Relaxed structures from a DFT study of these cases:
- bulk polar (Pca21) ZrO2; stress-free
- bulk fcc Ir; stress-free
- a shorted capacitor of polar (Pca21) ZrO2 (001) between Ir(110) electrodes; 8 cation planes thick, fcc Ir strained to fit the film, abrupt single-domain model

They can include metastable forms, forms that only their symmetry keeps from distorting, and reference structures, such as a clean host or a free molecule. Many lattices were held, and may come from another functional. Learned potentials proposed many of the starting structures, and made any amorphous part.

A periodic stack of film and electrode (56 Ir, 96 O and 48 Zr atoms), relaxed in r2SCAN+rVV10 with its third lattice vector free:
200
Lattice="5.2694 0 0 0 15.1772 0 0.6605 3.0867 31.1774" pbc="T T T"
Zr 2.413 2.662 0.116
Zr 5.043 4.863 0.131
Zr 5.041 9.977 0.105
Zr 2.403 7.752 0.16
O 3.326 0.897 0.63
O 0.665 1.571 0.698
O 3.279 5.968 0.715
O 0.642 6.644 0.723
O 3.306 11.06 0.727
O 0.703 11.729 0.652
O 3.998 13.686 1.187
O 1.357 14.119 1.191
O 3.962 3.557 1.381
O 1.327 3.974 1.383
O 3.963 8.658 1.389
O 1.321 9.076 1.389
Zr 0.118 12.719 2.51
Zr 2.751 15.086 2.5
Zr 0.126 2.573 2.622
Zr 2.749 4.981 2.622
Zr 0.112 7.652 2.627
Zr 2.761 10.056 2.631
O 4.521 0.866 3.223
O 1.921 1.619 3.225
O 4.551 11.016 3.247
O 1.883 11.76 3.239
O 4.539 5.932 3.273
O 1.909 6.704 3.266
O 3.807 13.698 3.767
O 1.174 14.109 3.769
O 3.827 3.581 3.871
O 1.193 3.98 3.872
O 3.828 8.651 3.881
O 1.191 9.048 3.883
Zr 2.428 2.607 5.137
Zr 5.061 10.024 5.149
Zr 2.419 12.738 5.092
Zr 5.051 15.067 5.086
Zr 5.061 4.952 5.154
Zr 2.425 7.681 5.159
O 0.626 1.628 5.743
O 3.276 0.873 5.766
O 3.269 5.939 5.792
O 0.636 6.694 5.793
O 3.263 11.004 5.766
O 0.644 11.754 5.777
O 3.988 13.692 6.344
O 1.352 14.113 6.345
O 3.985 3.577 6.395
O 1.355 3.982 6.393
O 3.987 8.647 6.407
O 1.351 9.054 6.412
Zr 5.393 12.727 7.646
Zr 2.76 15.072 7.641
Zr 5.39 2.598 7.659
Zr 2.757 4.964 7.676
Zr 5.395 7.673 7.682
Zr 2.762 10.028 7.679
O 4.547 0.864 8.292
O 1.918 1.632 8.278
O 4.558 5.929 8.305
O 1.913 6.698 8.327
O 4.556 10.991 8.301
O 1.911 11.759 8.304
O 3.835 3.572 8.918
O 1.199 3.982 8.913
O 3.836 8.639 8.939
O 1.204 9.05 8.947
O 3.83 13.689 8.9
O 1.195 14.11 8.904
Zr 2.427 2.592 10.18
Zr 5.071 4.955 10.189
Zr 2.429 7.679 10.222
Zr 5.061 10.021 10.215
Zr 2.416 12.733 10.191
Zr 5.048 15.071 10.188
O 0.614 1.647 10.791
O 3.263 5.906 10.782
O 3.248 10.974 10.808
O 0.623 11.773 10.824
O 3.245 16.021 10.79
O 0.64 6.689 10.87
O 1.343 3.976 11.439
O 3.991 3.564 11.455
O 3.997 8.628 11.481
O 1.348 9.056 11.486
O 3.967 13.681 11.453
O 1.337 14.125 11.456
Zr 5.412 2.567 12.714
Zr 2.76 4.957 12.656
Zr 2.765 10.066 12.724
Zr 5.408 12.764 12.73
Zr 2.764 15.088 12.725
Zr 5.43 7.673 12.77
O 4.608 15.965 13.209
O 1.966 1.698 13.254
O 4.565 5.882 13.295
O 2.035 6.756 13.296
O 4.595 10.975 13.274
O 1.944 11.838 13.301
O 3.817 3.574 14.015
O 1.265 4.018 13.979
O 3.884 8.649 14.007
O 1.252 9.125 14.023
O 3.855 13.682 14.028
O 1.218 14.173 14.016
Zr 5.05 4.872 15.125
Zr 2.425 7.775 15.231
Zr 5.023 10.182 15.218
Zr 5.015 15.113 15.224
Zr 2.344 2.584 15.298
Zr 2.361 12.822 15.291
O 0.679 6.743 15.428
O 0.421 1.833 15.536
O 3.138 15.931 15.534
O 3.121 10.988 15.646
O 0.493 11.969 15.716
O 3.692 6.171 16.185
O 3.854 8.79 16.524
O 3.936 3.628 16.586
O 1.217 4.227 16.581
O 1.162 9.111 16.554
O 1.191 14.264 16.626
O 3.827 13.732 16.665
Zr 5.187 7.449 17.266
O 2.048 2.03 17.525
Zr 2.69 15.318 17.645
Zr 2.772 4.954 17.736
O 1.815 6.816 17.66
Zr 2.659 10.139 17.655
Zr 5.407 2.667 17.796
Zr 5.322 12.903 17.878
O 4.453 11.102 17.984
O 1.847 11.958 18.002
O 4.606 15.995 18.039
Ir 1.7 6.59 19.689
Ir 4.321 6.663 19.718
Ir 1.731 11.335 20.011
Ir 4.402 15.036 19.987
Ir 1.694 3.871 20.141
Ir 4.334 3.861 20.069
Ir 3.082 8.856 20.07
Ir 5.563 8.873 20.093
Ir 4.364 11.2 20.11
Ir 1.716 15.051 20.123
Ir 5.669 17.04 21.282
Ir 3.036 17.06 21.287
Ir 3.036 13.138 21.354
Ir 5.671 13.133 21.36
O 1.699 9.107 21.567
Ir 3.001 5.646 21.69
Ir 5.655 5.633 21.659
Ir 1.712 11.064 22.615
Ir 4.342 11.119 22.696
Ir 4.346 15.076 22.679
Ir 1.716 15.068 22.811
Ir 1.715 3.634 22.921
Ir 4.349 3.631 22.931
Ir 1.708 7.579 22.973
Ir 4.346 7.558 22.973
Ir 3.033 13.038 24.033
Ir 5.676 13.043 24.034
Ir 3.036 16.894 24.174
Ir 5.665 16.905 24.181
Ir 3.026 5.599 24.294
Ir 5.659 5.6 24.277
Ir 3.032 9.476 24.303
Ir 5.652 9.468 24.289
Ir 1.713 14.894 25.457
Ir 4.351 14.914 25.469
Ir 1.712 3.671 25.606
Ir 4.349 3.672 25.635
Ir 1.711 7.466 25.691
Ir 4.349 7.469 25.678
Ir 1.716 11.41 25.683
Ir 4.355 11.421 25.668
Ir 3.031 16.84 26.839
Ir 5.663 16.857 26.84
Ir 3.033 9.404 27.016
Ir 5.671 9.438 27.017
Ir 3.027 5.466 27.19
Ir 5.669 5.486 27.162
Ir 3.025 13.355 27.273
Ir 5.658 13.361 27.304
Ir 4.33 3.468 28.341
Ir 4.353 7.545 28.283
Ir 1.723 7.556 28.283
Ir 1.716 11.282 28.286
Ir 4.351 11.283 28.277
Ir 1.724 3.469 28.351
Ir 4.354 15.247 28.527
Ir 1.703 15.252 28.493
O 1.699 17.017 29.744
O 4.326 17.072 29.755
O 4.358 6.8 30.101
O 1.733 6.871 30.118
O 4.369 11.885 30.131
O 1.717 11.954 30.124
Zr 3.097 15.838 31.118
Zr 5.731 18.128 31.124
